DFT results

Ti3Ba4O10 in Cmce by DFT (PBEsol) → longest distance from Ba to its first shell of neighbours 2.860 Å
BaN2 in C2/c, -3.6% uniaxial strain along [100] by r2SCAN meta-GGA → longest distance from Ba to its first shell of neighbours 3.058 Å, mean transverse strain 1.271 %
Ba2TiSnO6 in Pmm2, +1.2% biaxial strain in the (100) plane by DFT (PBE) → longest distance from Ba to its first shell of neighbours 3.028 Å, strain normal to the (100) plane -0.759 %
PbTiSrBaO6 in Pmm2, +1.6% biaxial strain in the (001) plane by r2SCAN meta-GGA → longest distance from Ba to its first shell of neighbours 3.066 Å, strain normal to the (001) plane -1.438 %
PbTiBa2O6 in Amm2, +3% biaxial strain in the (001) plane by r2SCAN meta-GGA → longest distance from Ba to its first shell of neighbours 3.084 Å, strain normal to the (001) plane -1.914 %
Nb2FeAlBa4O12 in Amm2, +1.5% uniaxial strain along [010] by DFT (PBE) → longest distance from Ba to its first shell of neighbours 3.047 Å, mean transverse strain -0.483 %
Ti3SrBa2O9 in Pmm2, +2% uniaxial strain along [010] by DFT (PBE) → longest distance from Ba to its first shell of neighbours 2.987 Å, mean transverse strain -0.787 %
BaNi2As2 in C2/m, +1% biaxial strain in the (001) plane by DFT (PBE) → longest distance from Ba to its first shell of neighbours 4.211 Å, strain normal to the (001) plane -0.992 %
Zr2PbBaO6 in Pmm2 by DFT (PBEsol) → longest distance from Ba to its first shell of neighbours 3.138 Å
ZrHf3Ba4S12 in P-1 by r2SCAN meta-GGA → longest distance from Ba to its first shell of neighbours 3.432 Å
BaCaTi2O6 in Amm2, -1% biaxial strain in the (001) plane by DFT (PBE) → longest distance from Ba to its first shell of neighbours 2.970 Å, strain normal to the (001) plane 0.651 %
Ba2ZrTiO6 in Amm2, -1.5% biaxial strain in the (001) plane by DFT (PBEsol) → longest distance from Ba to its first shell of neighbours 3.130 Å, strain normal to the (001) plane 1.090 %
Ti2SrBaO6 in Amm2, +0.5% uniaxial strain along [100] by DFT (PBEsol) → longest distance from Ba to its first shell of neighbours 2.869 Å
Ba2YInSe5 in Cmc21, -1% biaxial strain in the (001) plane by r2SCAN meta-GGA → longest distance from Ba to its first shell of neighbours 3.956 Å, strain normal to the (001) plane 0.995 %
Ba2HgZnO4 in P2, +3% biaxial strain in the (100) plane by DFT (PBE) → longest distance from Ba to its first shell of neighbours 2.820 Å, strain normal to the (100) plane -2.970 %
TiBaO2S in Pmm2, -2.4% biaxial strain in the (010) plane by DFT (PBEsol) → longest distance from Ba to its first shell of neighbours 3.074 Å, strain normal to the (010) plane 0.730 %
Ti2ZrBa3O9 in Cmm2, at 7.5 GPa by DFT (PBEsol) → longest distance from Ba to its first shell of neighbours 2.911 Å, change in volume -4.566 %
NiBaF4 in Cmc21 by DFT (PBEsol) → longest distance from Ba to its first shell of neighbours 2.772 Å
Ba2LaTaO6 in R-3, -2% biaxial strain in the (0001) plane by DFT (PBEsol) (remark: doubtful) → longest distance from Ba to its first shell of neighbours 3.100 Å
BaSb2 in P21/m, -3% uniaxial strain along [010] by DFT (PBE) → longest distance from Ba to its first shell of neighbours 4.625 Å, mean transverse strain 1.129 %
Ba2SI2 in Ibam, +1.5% uniaxial strain along [010] by DFT (PBE) → longest distance from Ba to its first shell of neighbours 2.991 Å, mean transverse strain -0.629 %
orthorhombic Ba2SiO4 in Pnma, -0.75% biaxial strain in the (010) plane by DFT (PBEsol) → longest distance from Ba to its first shell of neighbours 2.810 Å, strain normal to the (010) plane 0.653 %
Bi2SrBa3 in Immm by DFT (PBE) → longest distance from Ba to its first shell of neighbours 4.664 Å
Nb3CaBa2O9 in Cmmm, +2% uniaxial strain along [100] by DFT (PBEsol) → longest distance from Ba to its first shell of neighbours 2.923 Å, mean transverse strain -0.614 %